Computed values

The etch step (*O)3Si(CF3) + HF(g) + H2O(g) → (*O)3SiF + CHF3(g) + H2O(g) (HF replacing CF3, with H2O as the proton's relay) on α-cristobalite SiO2(101) slab terminated by 4.9 single Si–OH groups per nm² of surface (1.63 nm² supercell) was studied in HSE06-D3(BJ)//r²SCAN+rVV10, where its calculated initial thin-slab band gap including surface states equals 7.87 eV, its highest occupied level of the slab relative to the vacuum level before reaction equals -9.34 eV, its vacuum-aligned LUMO level of the starting slab equals -1.47 eV, its calculated thin-slab band gap including surface states after the reaction step and removal of any gaseous product equals 7.75 eV, its position of the slab's highest occupied electronic level after the step and loss of any gaseous product (vacuum level set to zero) equals -9.15 eV and its E_LUMO − E_vac of the slab (after the step, any gaseous product desorbed) equals -1.40 eV.